Calculated properties

CuF₂·2H₂O [Pna2₁, orthorhombic] was studied in a study of an altermagnet's splitting in HSE06 (with r²SCAN's k-mesh correction) (remark: from a coarse k-mesh), where its mean altermagnetic splitting in HSE06 equals 0.009 eV.
KNaMn4As2Te2 [Amm2] was studied in hybrid DFT (HSE06), where its mean altermagnetic splitting in HSE06 equals 0.185 eV.
TiCuAgRb₄F₁₂ [I4₁md, tetragonal] was studied in hybrid DFT (HSE06), where its mean altermagnetic splitting in HSE06 equals 0.094 eV.
Within a study of an altermagnet's splitting in HSE06 (with r²SCAN+U's k-mesh correction), CrCu₂O₅ [C2/c, monoclinic] (remark: from a coarse k-mesh) is found to have a mean altermagnetic splitting in HSE06 of 0.055 eV.
Within a test of r²SCAN+U's magnetic order (no splitting calculated), Mn₂Li₆O₅F₃ [C2/m, monoclinic] (remark: not an altermagnet) is found to have a mean altermagnetic splitting in HSE06 of 0.000 eV.
Within hybrid DFT (HSE06), Fe₁₂V₅O₃₀P [C2, monoclinic] is found to have a mean altermagnetic splitting in HSE06 of 0.050 eV.
Within a test of r²SCAN+U's magnetic order (no splitting calculated), TiBO3 [C2/c] (remark: not an altermagnet) is found to have a mean altermagnetic splitting in HSE06 of 0.000 eV.
Within a test of r²SCAN+U's magnetic order (no splitting calculated), SnV3O9 [Cc] (remark: not an altermagnet) is found to have a mean altermagnetic splitting in HSE06 of 0.000 eV.
Within hybrid DFT (HSE06), CoCuCaF₇ [Imma, orthorhombic] is found to have a mean altermagnetic splitting in HSE06 of 0.306 eV.
nickel(II) oxide [P6₃/mmc, hexagonal] was studied in hybrid DFT (HSE06), where its mean altermagnetic splitting in HSE06 equals 0.097 eV.
Within a test of r²SCAN's magnetic order (no splitting calculated), InCrO3 [R3c] (remark: not an altermagnet) is found to have a mean altermagnetic splitting in HSE06 of 0.000 eV.
Within hybrid DFT (HSE06), LaMoO3 [R-3c] is found to have a mean altermagnetic splitting in HSE06 of 0.022 eV.
Within hybrid DFT (HSE06), Fe2VO5 [C2/c] is found to have a mean altermagnetic splitting in HSE06 of 0.281 eV.
chromium(II,III) oxide [I4₁/amd, tetragonal] was studied in hybrid DFT (HSE06), where its mean altermagnetic splitting in HSE06 equals 0.032 eV.
Within hybrid DFT (HSE06), CuAgCsF₅ [C2/c, monoclinic] is found to have a mean altermagnetic splitting in HSE06 of 0.079 eV.
Within a test of r²SCAN's magnetic order (no splitting calculated), TcCrO₄ [I4₁md, tetragonal] (remark: not an altermagnet) is found to have a mean altermagnetic splitting in HSE06 of 0.000 eV.
vanadium dioxide [Pbcn, orthorhombic] was studied in a test of r²SCAN+U's magnetic order (no splitting calculated) (remark: not an altermagnet), where its mean altermagnetic splitting in HSE06 equals 0.000 eV.
Cu₂GdO₄ [C2/c, monoclinic] was studied in a test of r²SCAN+U's magnetic order (no splitting calculated) (remark: not an altermagnet, but too close in energy to one to be ranked), where its mean altermagnetic splitting in HSE06 equals 0.000 eV.
Within hybrid DFT (HSE06), NaMnMoO4F [C2/c] is found to have a mean altermagnetic splitting in HSE06 of 0.078 eV.
V₃InO₈ [C2, monoclinic] was studied in hybrid DFT (HSE06), where its mean altermagnetic splitting in HSE06 equals 0.044 eV.
Within hybrid DFT (HSE06), InMn₃Cs₃AsF₉ [C222, orthorhombic] is found to have a mean altermagnetic splitting in HSE06 of 0.137 eV.
Within hybrid DFT (HSE06), MnBiSiO₅ [C2/c, monoclinic] is found to have a mean altermagnetic splitting in HSE06 of 0.060 eV.
Within hybrid DFT (HSE06), manganese orthogermanate [I4̄2d, tetragonal] is found to have a mean altermagnetic splitting in HSE06 of 0.033 eV.
CuK₂Cl₄ [P4₂/mnm, tetragonal] was studied in hybrid DFT (HSE06), where its mean altermagnetic splitting in HSE06 equals 0.020 eV.
Within a test of r²SCAN+U's magnetic order (no splitting calculated), VCeF₆ [C2/m, monoclinic] (remark: not an altermagnet) is found to have a mean altermagnetic splitting in HSE06 of 0.000 eV.
Within a test of r²SCAN+U's magnetic order (no splitting calculated), Cr2Br3Cl3 [R32] (remark: not an altermagnet) is found to have a mean altermagnetic splitting in HSE06 of 0.000 eV.
Within hybrid DFT (HSE06), Ni2CrO5 [I41/amd] is found to have a mean altermagnetic splitting in HSE06 of 0.064 eV.
Within a test of r²SCAN's magnetic order (no splitting calculated), SrGeRuO₅ [C2/c, monoclinic] is found to have a mean altermagnetic splitting in HSE06 of 0.000 eV.
orthorhombic perovskite copper(II) selenite was studied in a test of r²SCAN+U+rVV10's magnetic order (no splitting calculated) (remark: not an altermagnet), where its mean altermagnetic splitting in HSE06 equals 0.000 eV.
rhombohedral Cr2S3 [R-3] was studied in a test of r²SCAN's magnetic order (no splitting calculated), where its mean altermagnetic splitting in HSE06 equals 0.000 eV.
Within hybrid DFT (HSE06), NbFeMnBa₄SbO₁₂ [P4₂mc, tetragonal] is found to have a mean altermagnetic splitting in HSE06 of 0.043 eV.
Within hybrid DFT (HSE06), Ti₃Mg₃O₈ [C2/c, monoclinic] is found to have a mean altermagnetic splitting in HSE06 of 0.025 eV.